DFT results

| crystal | space group | system | experimental value | theory | remark | result |
|---|---|---|---|---|---|---|
| tetragonal MnPdP | P4/nmm, tetragonal | (100) surface plane, 9.1 Å film | - | PBEsol+DMFT | - | largest long-lived d-shell local moment in the paramagnetic state 3.526 μ_B; max. d-shell μ_inst 3.678 μ_B |
| tetragonal HgZn2SSe2 | I-4m2, tetragonal | (100) surface plane, 4.0 Å film | - | HSE06 hybrid DFT | - | mean nearest-neighbour (NN) spacing 2.362 Å; film thickness measured between the outermost atomic centers 3.497 Å; minimum distance between any two atoms 2.247 Å |
| triclinic In2Ga4P3As3 | P1, triclinic | neutral As_In (next to 2 As and 2 P), 24-atom cell | - | HSEsol | - | computed largest gap near EF 0.291 eV; computed E_LUMO − E_HOMO 0.291 eV |
| tetragonal ordered Sn0.25Ge0.5Si0.25C | I-4, tetragonal | - | - | DFT (PBEsol) | - | threshold energy for strong absorption (10 per micrometer) 3.647 eV; reflectance at 589 nm 26.57 %; n at 589 nm 3.128; imaginary refractive index (589 nm) 0.030; n at 193 nm 2.656; imaginary refractive index (193 nm) 2.920 |
| trigonal Ca3N2 | P-3m1, trigonal | (10-11) surface plane, 17.8 Å film | - | r²SCAN+D3(BJ) | doubtful: it includes the strain energy of another functional's geometry | surface energy σ 0.98 J m-2 |
| Al3PAs2 | I-4m2 | neutral P interstitial, 30-atom cell, from the pure elements | - | AM05 | doubtful: it includes the strain energy of another functional's geometry | ΔEf 3.05 eV |
| orthorhombic HfV6Ga6 | Immm, orthorhombic | - | - | r2SCAN meta-GGA | - | electronic density of states near the Fermi level (within about 0.4 eV) 0.792 states/eV per atom |
| W2MoS4Te2 | - | neutral Te_S (site 4 of 4) in a sheet, 27-atom cell | - | DFT (PBEsol) | doubtful | EA 3.34 eV |
| tetragonal Ir2CuZn5 | I4/mmm, tetragonal | neutral Ir_Cu, 32-atom cell, from the pure elements | - | r²SCAN+SOC | doubtful | ΔEf 0.06 eV |
| trigonal ordered SrNi2Ge0.5Si0.5 | P-3m1, trigonal | (10-10) surface plane, 10.5 Å film | - | GAM | doubtful | electronic density of states near the Fermi level (within about 0.2 eV) 0.705 states/eV per atom |
| orthorhombic AgAl | Fmm2, orthorhombic | Cu_Ag (site 2 of 4), 1 in 12 | - | PET-OMAD-S (machine-learned potential) | - | ΔE_sub -0.01 eV |
| orthorhombic ordered CdS0.6Te0.4 | Imm2, orthorhombic | - | CdS0.6Te0.4 (alloy): optical gap 1.54 eV (film, direct allowed transition, Tauc plot) | HISS | - | computed E_gap 1.43 eV |
| tetragonal TaNb2Si2 | P4/mbm, tetragonal | (100) surface plane, 10.0 Å film | - | DFT (PBEsol) | - | work function 4.37 eV |
| TlCoBiCl6 | P312 | - | - | SOGGA | - | largest local spin magnetic moment μ_spin 2.503 μ_B |
| orthorhombic KSr2BiO5 | Immm, orthorhombic | - | - | DFT (PBEsol) | - | mean electronic dielectric constant ε∞ 4.031; long-wavelength refractive index n∞ averaged over polarisation directions 2.008 |
| trigonal Hf2Ni4ZnAl | P-3m1, trigonal | (11-20) surface plane, 10.1 Å film | - | HSE06 hybrid DFT | - | work function 4.32 eV |
| Co3Pt5 | P4/mmm | - | - | BEEF-vdW | doubtful: it includes the strain energy of another functional's geometry | formation enthalpy -0.06 eV per atom |
| orthorhombic Pt3Ni2Al | Cmmm, orthorhombic | - | - | PBEsol+DMFT | - | largest long-lived d-shell local moment in the paramagnetic state 0.426 μ_B; max. d-shell μ_inst 1.056 μ_B; quasiparticle mass renormalization 1.895 |
| tetragonal BaMg3La2 | P4/mmm, tetragonal | - | - | DFT (PBEsol) | - | lowest zone-centre optic mode frequency (negative when imaginary) 60.13 cm-1 |
| Pd6Ge2Sb | P-62m | (10-10) surface, 6.2 Å film | - | HSE03 | doubtful: it includes the strain energy of another functional's geometry | surface energy σ 1.31 J m-2 |
| trigonal Ni2AgIn2 | P-3m1, trigonal | - | - | r²SCAN+rVV10 | - | electronic density of states near the Fermi level (within about 0.2 eV) 0.502 states/eV per atom |
| La8Si5As | I-4 | neutral La vacancy (site 1 of 2), 28-atom cell, from the pure elements | - | PET-OMAD-S (machine-learned potential) | - | ΔEf 2.28 eV |
| monoclinic Tl2HgBr4 | C2/m, monoclinic | - | - | TASK | - | computed E_gap 2.96 eV |
| rhombohedral ordered Cd0.75Zn0.25S | R3m, rhombohedral | (11-20) surface plane, 8.1 Å film | - | HSE06 hybrid DFT | - | surface energy σ 0.37 J m-2 |
| hexagonal ScHfPt4Al2 | P-6m2, hexagonal | Nb_Hf, 1 in 4 | - | HSE06 hybrid DFT | doubtful: it includes the strain energy of another functional's geometry | ΔE_sub 1.46 eV |
| tetragonal ordered Hf0.5Zr2Ti0.5Si2 | P4/m, tetragonal | neutral V_Zr, 30-atom cell | - | r2SCAN meta-GGA | - | electronic density of states near the Fermi level (within about 0.4 eV) 0.733 states/eV per atom |
| trigonal Ge3SeTe2 | P3m1, trigonal | (11-20) surface plane, 8.2 Å film | - | DFT (PBEsol) | - | EA 4.13 eV |
| InGa3Se4 | P2/m | sheet, 1 layer | - | HSE06+D3 | - | computed E_gap 2.64 eV |
| δ-MoN | P63mc | La substituting for Mo (site 1 of 2), 1 in 16 | - | WC | doubtful: it includes the strain energy of another functional's geometry | ΔE_sub 2.42 eV |
| AuAg5Zn6 | C2/m | (100) surface, 6.8 Å film | - | HSE06 hybrid DFT | doubtful: the k-mesh, or the interpolation on it, may be too coarse | electronic density of states near the Fermi level (within about 0.2 eV) 0.343 states/eV per atom |
| rhombohedral MgY2SiO6 | R-3, rhombohedral | neutral Mg_Y, 40-atom cell, from the pure elements | - | MACE-MPA-0 (machine-learned potential) | - | ΔEf 2.79 eV |
| tetragonal Nb2VPd9 | P4/mmm, tetragonal | - | - | r2SCAN meta-GGA | - | length of lattice vector a 3.939 Å; lattice parameter c 11.76 Å |